Task: estimate the DFT-r2SCAN result for Lu₄O₄HF₃ (Pm).
Answer: highest Γ-point phonon frequency of the simulation cell 1029 cm⁻¹ and mixing energy relative to LuOH and LuOF in the R3̄m structure 7.138 meV per atom

Task: estimate the DFT-r2SCAN result for Na₂MnSnS₄ (I4̄) (+1% (001) biaxial strain).
Answer: highest Γ-point phonon frequency of the simulation cell 356.4 cm⁻¹, maximum local spin moment 4.331 μ_B, strain energy Es 0.290 meV per atom and average in-plane normal stress (+ tensile, − compressive) 0.193 GPa